Formula  Symmetry  Case  Method  Result
MgHgSn2P4  I-4, tetragonal  (110) face  r2SCAN+rVV10  surface energy 0.82 J/m2
ErReO5  C222_1, orthorhombic  -  PBE0  static permittivity 7.5